When O adatom on Co/Si-terminated CoSi2(110) is calculated with rev-vdW-DF2, the shortest bond from adsorbate O to surface Si is 1.70 Å.